DFT results

[DFT-LDA] monoclinic SnLa₄SbSe₂ [P2/m, monoclinic], neutral Sn vacancy (VSn), 32-atom supercell, referenced to the pure elements (remark: doubtful: it includes the strain energy of another functional's geometry): defect formation energy = 2.61 eV
[HSE06 hybrid DFT] D022 NbAl3 [I4/mmm], Ni substituting for Al (site 1 of 2), 1 in 27: substitution energy = 1.51 eV